Computed values

## amorphous In-Ga-Zn oxide (In:Ga:Zn = 5:1:6), In atom (with a share of the trapped electrons; neighbours O at 2.15, 2.21, 2.24 and 2.26 Å; nearest metal Zn at 2.72 Å; 4.64 Å from the defect) at an O vacancy holding one H (charge -1; as H on metal; the missing O was bonded to 1 In, 1 Ga and 2 Zn; nearest metals Zn at 1.9 Å, Ga at 1.9 Å, In at 2.2 Å, Zn at 2.3 Å and Zn at 3.4 Å)
DFT (r2SCAN) results
remark: such values missed their lab check, which had only other elements; a learned potential made the glass; it may ionize in a larger cell; metals trap two of the electrons, and in HSE06 such forms are almost never as stable as charge +1
C_Q(¹¹⁵In): -132 MHz
η (EFG): 0.54

## bare m-WO3(001) surface, ordered monolayer of the thiol C11H24S (R-SH → RS* + H*, R = undecyl, H* on a surface anion), molecular coverage 1.84 nm⁻², 1 per periodic cell
r2SCAN+rVV10 on rev-vdW-DF2 geometries results
remark: this kind of calculation missed its lab check; such changes were mostly too negative; protons moved, so the layer isn't quite the equation's product
change in work function after coating, taken as the vacuum-level step with band bending neglected: -1.17 eV

## dissociation of adsorbed CH3CHCHC(CH3)O into adsorbed CH3CCHC(CH3)O and H on the Co/Si-terminated CoSi(100) surface
optB88-vdW//rev-vdW-DF2 results
remark: not checked against measurements
ΔE_rxn (species adsorbed separately): 0.68 eV

## gas-phase dissociative ionization e⁻ + ZnEt(OH) → Zn(OH) + C2H5⁺ + 2 e⁻
B2GP-PLYP-D3(BJ)//ωB97X-D3(BJ) results
remark: not checked against measurements
reaction threshold energy from thermochemistry at 0 K: 11.01 eV

## gas-phase reaction Mo(OtBu)5 → Mo(OtBu)4 + OtBu
r2SCAN-D4//PBE0-D3(BJ) results
remark: not checked against measurements; a ground state's spin is unsure
ΔH_diss(298 K) of the bond: 275.0 kJ mol⁻¹

## polar orthorhombic ZrO2 (space group 29) with a cation-site Ce fraction of 6.25%, (111) film with εxx = εyy = 0% in the film plane, one quasirandom Zr30Ce2O64 supercell, monodomain, index 1 for the long axis, index 3 for the polarization direction relative to fluorite
DFT (r2SCAN) results
remark: not checked against measurements
effective piezoelectric coefficient d33,f of a clamped film along the film normal: -3.14 pm/V

## gas-phase dissociative electron attachment e⁻ + WCl5(SMe) → WCl5⁻ + SMe
PBE0-D3(BJ)//ωB97X-D3(BJ) results
remark: not checked against measurements
reaction threshold energy from thermochemistry at 0 K: -1.84 eV

## ScCl(SH)⁻ formation by electron attachment to gas-phase ScCl2(SH) with loss of a neutral chlorine atom
ωB97M-V//ωB97X-D3(BJ) results
remark: not checked against measurements
reaction threshold energy from thermochemistry at 0 K: 3.64 eV

## Rh(NH2) + Cl channel of gas-phase RhCl(NH2) dissociation
PBE0-D3(BJ)//ωB97X-D3(BJ) results
remark: not checked against measurements; a ground state's spin is unsure
dissociation energy at 0 K: 3.44 eV

## amorphous In2O3 (a-In2O3), O atom (bonded to 4 In at 2.18 to 2.31 Å) (the higher in coupling of 2 such), undefected host, quenched structure no. 4
LAK on r2SCAN geometries results
remark: such values missed their lab check; a learned potential made the glass
¹⁷O quadrupole coupling constant (C_Q): 2.70 MHz

## amorphous fluorinated silicon oxide (SiOF) with 7 at.% fluorine (simulation cell Si36F8O68), reaction Si-F + HF → Si-F + HF of one molecule with one Si-F bond, attack at a single representative 1.58 Å bond, on a four-coordinate Si with F at 1.58 Å and O at 1.60, 1.61 and 1.61 Å, departing F bound to 1 Si
rev-vdW-DF2 on r2SCAN+rVV10 geometries results
remark: the same calculation in r2SCAN+rVV10 missed its lab check on reaction energies; the glass is a bond-switching model; an exchange, so it measures only a rearrangement of the glass
reaction energy ΔE (from the isolated molecule and bare glass, byproduct released as gas, negative if favorable): 0.00 eV

## gaseous GaBr2(NCMe), name: (acetonitrile)dibromogallium
ωB97M-V//ωB97X-D3(BJ) results
remark: not checked against measurements
adiabatic ionization energy: 6.21 eV

## Zr2Si (I4/mcm), averaged over orientations, single crystal with fully diffuse surfaces
PBEsol + a Boltzmann size-effect model results
remark: not checked against measurements; its bulk resistivity comes from a calculation that missed its lab check
electrical resistivity as a 5 nm thin film at 295 K: 43.6 uOhm cm
electrical resistivity as a 10 nm thin film at 295 K: 33.5 uOhm cm
electrical resistivity as a 20 nm thin film at 295 K: 28.1 uOhm cm
electrical resistivity as a 50 nm thin film at 295 K: 24.9 uOhm cm

## SiH3N(CH3)2 adsorption on Ni-terminated δ-Ni2Si(100), axes ordered b < a < c
rev-vdW-DF2 results
remark: this method missed its lab check; some starts fell apart, so it may be short-lived
adsorption energy ΔE_ads (exothermic negative): -2.26 eV
E_form using CH4, NH3, SiH4 and H2 gases as references: -0.64 eV

## monoclinic HfO2, substitutional Mo on the Hf site, charge -3, spin 1/2, about C1 symmetry, nucleus: Mo with 5 O at 2.04 to 2.27 Å and 1 Hf at 2.74 Å, part of the defect and with the most spin
r2SCAN on HSE06 geometries results
remark: transition-metal guests' couplings missed their lab check; this charge is never the stable one; the orbital term is left out, and may be large
isotropic ⁹⁵Mo hyperfine coupling a: 106 MHz
axial ⁹⁵Mo hyperfine coupling b (A∥ = a + 2b): 21.1 MHz

## interstitial H in a non-crystalline In-Ga-Zn mixed oxide (In:Ga:Zn = 3:1:2 by moles of metal), averaged over sites, Fermi level at EC, chemical potential from ½H2
DFT (r2SCAN) results
remark: a learned potential made the glass; not checked against measurements
defect formation energy, q = +1: -1.12 eV
formation energy of the defect with charge -1 (non-hydride configurations excluded at charge -1): 1.40 eV

## isolated system of one neutral boron atom and one neutral chromium atom, lowest-energy electronic state found
scalar-relativistic r2SCAN results
energy of the HOMO with the atoms 0.8 Å apart: -3.33 eV
energy of the HOMO with the atoms 0.9 Å apart: -4.03 eV
energy of the HOMO with the atoms 1 Å apart: -3.84 eV
energy of the HOMO with the atoms 1.1 Å apart: -3.81 eV
energy of the HOMO with the atoms 1.2 Å apart: -3.76 eV
energy of the HOMO with the atoms 1.3 Å apart: -3.71 eV

## amorphous Al2O3 between Mo(110) electrodes with 6.2 more O per nm², model's 29 Al atoms bonded to four O in the amorphous Al2O3 in a stack
PBEsol on r2SCAN geometries results
remark: atoms' shifts narrowly missed their lab check; one small model of the interface; the stack has a lower, rebuilt form; the shift's zero is unsure by a few tenths of an eV; the frozen core made Al's shifts 12% off in test molecules
avg. initial-state Al 2p BE shift vs. the mean BE in a-Al2O3, 3–5.5 Å from the metal: -0.06 eV
minimum initial-state Al 2p binding energy minus the mean value in the amorphous Al2O3 layer 3–5.5 Å from the metal: -0.63 eV
maximum initial-state ΔEB(Al 2p) relative to the mean EB at 3–5.5 Å from the metal in amorphous Al2O3: 0.44 eV

## tantalum nitride Ta3N5 (Cmcm, #63), substitutional W on the Ta site, 8f site, CN = 6 (N), mean bond length 2.09 Å, elemental-referenced Δμ_W = 0 eV and Δμ_Ta = -1.68 eV
r2SCAN with HSE06 band edges results
remark: not checked against measurements
ΔEf(q = +1) with the Fermi energy at the VBM: -1.01 eV
ΔEf(q = 0) with the Fermi energy at the VBM: 1.11 eV
ΔEf(q = -1) with the Fermi energy at the VBM: 3.46 eV
ΔEf(q = -2) with the Fermi energy at the VBM: 5.85 eV
E_form (EF at midgap): 0.12 eV

## one In atom on free-standing pristine monolayer 1T-ZrS2
RPBE on r2SCAN+rVV10 geometries results
remark: the same calculation in r2SCAN+rVV10 missed its lab check; may not be converged
transition-state energy relative to the isolated atom, for passage through the sheet: 2.78 eV

## a-InGaZnO4 with OH coverage of 6.9 nm⁻², I atom (bonded to Si; accepting 2 H bonds from O) of intact adsorbed SiH2I2, at a coverage of 0.86/nm²
r2SCAN ΔSCF on r2SCAN+rVV10 geometries results
remark: not checked against measurements; one small patch, and a learned potential made the glass; the surface is metastable, as it has a lower form; at best metastable, as a reacted form is lower
I 3d5/2 binding energy shift relative to I bonded to Si in gas-phase SiH2I2: -2.51 eV
I 3d5/2 XPS shift due to initial-state effects, relative to Si-bound I in SiH2I2 vapor: -1.26 eV
screening contribution to the I 3d5/2 binding energy shift with respect to I bound to Si in gaseous SiH2I2: -1.25 eV

## non-crystalline Si4O5N2, one H2 molecule
PBE0-D3(BJ) on r2SCAN+rVV10 geometries results
remark: not checked against measurements; a learned potential made the glass; in some cells the top is approximate, as no saddle converged
activation energy for permeation, from the gas phase to the top of the easiest path through the glass (median of 5 cells): 0.55 eV
median percolation barrier for diffusion through 5 glass cells, each measured from its deepest site: 0.71 eV

## isolated Cu adatom on W(110) with 25% Ag in the top layer
r2SCAN+rVV10 results
remark: the added element's arrangement is assumed
shortest adatom–W bond length at the saddle point of the hop with the lowest activation energy: 2.40 Å
height above the topmost atom of the clean surface at the saddle point of the lowest-barrier hop: 1.66 Å
Bader charge in the transition state (TS) of the easiest hop: -0.06 e
size of the adatom's Hirshfeld spin moment at the activated state of the easiest hop: 0.00 μB

## SiCl3F* → SiCl2F* + Cl* on the Si-terminated Mo3Si(110) surface
RPBE//rev-vdW-DF2 results
remark: DFT didn't follow the whole path
transition-state energy relative to the gas-phase reactant: 0.84 eV

## single-layer H-MoTe2 capped with an antiparallel MgCl2 monolayer in the AbA AcB arrangement, registry given bottom first, anions in caps, strained to a shared lattice constant a
HSE06-D3(BJ) on r2SCAN+rVV10 geometries results
remark: not checked against measurements; sensitive to the layer spacing, which this method didn't relax
energy relative to AbA BaC stacking: 80.80 meV per unit cell

## polar Pca2₁ phase of HfO2 with 6.25 cat.% In and compensating vacancies on 1.56% of O sites, no applied stress, one quasirandom Hf30In2O63 supercell, lowest-energy route found for polarity inversion of 32 f.u., path unconstrained
DFT-PBEsol results
remark: not checked against measurements
polarization switching barrier: 53.7 meV per formula unit

## isolated system of one neutral beryllium atom and one neutral rhodium atom, lowest electronic state found, unrestricted calculation
scalar-relativistic r2SCAN results
expectation value of S² at a separation of 1.5 Å: 0.80
expectation value of S² at a separation of 1.6 Å: 0.83

## ScAl (Pm-3m), neutral Sc vacancy, removed Sc referred to the pure element
r2SCAN+rVV10 on rescaled r2SCAN geometries results
remark: not checked against measurements
ΔEf: 1.33 eV

## gas-phase reaction ReI3 → ReI2 + I
a collision-limit estimate on ωB97M(2)//PBE0-D3(BJ) results
remark: not checked against measurements
log10 of an upper bound on the high-pressure rate constant in s⁻¹ at 200 °C: -8.0
log10 of an upper bound on the high-pressure rate constant in s⁻¹ at 300 °C: -3.9
log10 of an upper bound on the high-pressure rate constant in s⁻¹ at 400 °C: -1.1

## loss of H⁺ from [Mg(H2O)6]²⁺ to form [Mg(OH)(H2O)5]⁺ in aqueous solution
LC-ωPBE-D3(BJ)/SMD//B3LYP-D4 with no outer waters and a literature proton hydration energy results
remark: the same calculation in ωB97M-V/SMD missed its lab check; the method's mean absolute error on like measurements is 4.1 log units
−log₁₀ Ka (T = 25 °C): 13.1

## hydroxylated hexagonal La2O3(0001) (10.0 OH/nm²), reaction O-H* + SiMe3(NMe2) → O-SiMe3* + HNMe2 (SiMe3(NMe2) = (dimethylamino)trimethylsilane), 1.20 nm² supercell, gas pressure 10 Pa
transition-state theory on optB88-vdW//r2SCAN+rVV10 results
remark: r2SCAN+rVV10 missed its lab check on sticking probabilities; the slab has a lower form; the surface has many forms, and lower ones may exist
Arrhenius Ea of the reaction from the adsorbed state at 250 °C: 1.04 eV
log10 of the first-order rate constant for reaction of the adsorbed species, in s⁻¹, at 250 °C: 0.6
log kb (base 10, backward reaction, s⁻¹) at 250 °C: -9.0
log10 of the reactive sticking probability at 250 °C: -9.9

## one V atom on free-standing monolayer 1T-HfS2 with one S vacancy in the upper face
RPBE on r2SCAN+rVV10 geometries results
remark: the same calculation in r2SCAN+rVV10 missed its lab check
Eb at the lowest-energy site, relative to the free atom (positive = bound): 3.58 eV
transition-state energy relative to the isolated atom, for passage through the sheet: -0.83 eV
energy relative to an adatom on the pristine sheet at its deepest site: -0.35 eV
energy at the top of the pass-through path measured from the adatom state on the pristine monolayer: 2.39 eV